DFT results

formula; space group; functional; result
Ba2CaAu; P4/mmm, #123; HSE06; average DOS within approximately ±0.4 eV of the Fermi level 0.877 states/eV per atom
In2Al4As3Sb3; P3m1, #156; HSE06; "calculated largest energy gap near the Fermi level 0.437 eV; calculated electronic gap between occupied and empty levels 0.437 eV"
Pd2Au4In5Sn3; P1, #1; r2SCAN; average DOS within approximately ±0.4 eV of the Fermi level 0.342 states/eV per atom
Sc4Zn6SiGe; Fmm2; r2SCAN; average distance from Ge to its 3 nearest neighbors 2.474 Å